First-principles data

At the HISS level, Au<sub>3</sub>Ni (#139) shows a theoretical band gap of 0.00 eV.
At the PBEsol level, CoFeSc<sub>3</sub>Mg (#139) shows a theoretical band gap of 0.00 eV.